We ran rev-vdW-DF2 on MoOCl3 adsorbed on the Si-terminated (10-11) surface of hexagonal MoSi2 (remark: some starts fell apart, so it may be short-lived) and found that its Mo-O bond length of the adsorbed species is 1.99 Å.
We ran rev-vdW-DF2 on MoHOF3 adsorbed on the Mo(110) surface (remark: some starts fell apart, so it may be short-lived) and found that its Mo-O bond length of the adsorbed species is 2.12 Å.
When MoOI on the Si-terminated (110) surface of Mo3Si is calculated with rev-vdW-DF2, the Mo-O bond length of the adsorbed species is 2.02 Å.